First-principles data

Q: What does r²SCAN give for substitutional Si on the Sb site (next to 3 Al, 1 In and 2 Sb) in AlIn2Sb3 (P1, triclinic) (sublattice concentration 1/18) (remark: doubtful: it includes the strain energy of another functional's geometry)?
A: The substitution energy E_sub is 0.78 eV.

Task: estimate the HSE result for substitutional Ge on the Ga site in AlGa2CuSr (I-4m2, tetragonal) (sublattice concentration 1/10).
Answer: substitution energy E_sub -0.26 eV

Q: What does r²SCAN give for substitutional Te on the As site in Al4PAs2Sb (Amm2, orthorhombic) (sublattice concentration 1/12) (remark: doubtful)?
A: The substitution energy E_sub is 1.15 eV.

Task: estimate the r²SCAN+SOC result for substitutional Hf on the Ta site (site 2 of 3) in TaZrC2 (P3m1, trigonal) (sublattice concentration 1/9) (remark: doubtful: it includes the strain energy of another functional's geometry).
Answer: substitution energy E_sub -0.88 eV

Task: estimate the GGA-PBEsol result for substitutional In on the Ga site in Ga2Ag2SSe3 (C2, monoclinic) (sublattice concentration 1/8).
Answer: substitution energy E_sub 0.27 eV

Task: estimate the r²SCAN+SOC result for substitutional Hf on the La site (site 1 of 2) in PtLa6Se5 (C2/m, monoclinic) (sublattice concentration 1/18) (remark: doubtful: it includes the strain energy of another functional's geometry).
Answer: substitution energy E_sub 2.65 eV

Q: What does r²SCAN give for substitutional Ti on the Zr site in ZrScBa2O6 (Fm-3m, cubic) (sublattice concentration 1/4) (remark: doubtful)?
A: The substitution energy E_sub is 0.60 eV.

Task: estimate the rMS-RPBEl result for substitutional Hg on the Na site in TlNaFr2Cl6 (Fm-3m, cubic) (sublattice concentration 1/4) (remark: doubtful: it includes the strain energy of another functional's geometry).
Answer: substitution energy E_sub 3.09 eV

Task: estimate the GAM result for Sb substituting for S (site 4 of 7) in Cd4Zn3S7 (Imm2) (1 in 14) (remark: doubtful: it includes the strain energy of another functional's geometry).
Answer: substitution energy E_sub 2.68 eV

Q: What does HSE give for substitutional Nb on the Ti site (next to 4 Bi and 8 Ti) in BiTi7 (I4/mmm, tetragonal) (sublattice concentration 1/28) (remark: doubtful: it includes the strain energy of another functional's geometry)?
A: The substitution energy E_sub is 0.44 eV.

Q: What does rev-vdW-DF2 give for I substituting for Te (site 1 of 3) in HfTe3 (P21/m) (1 in 24) (remark: doubtful: it includes the strain energy of another functional's geometry)?
A: The substitution energy E_sub is -0.27 eV.

Task: estimate the r²SCAN result for Se substituting for Te (10-fold site) in Tl5Te3 (I4/mcm) (1 in 12).
Answer: substitution energy E_sub 0.03 eV